Crystal; System; Functional; Computed Eg^dir [eV]
InN; (10-10) film, about 12 Å thick; r2SCAN meta-GGA; 0.364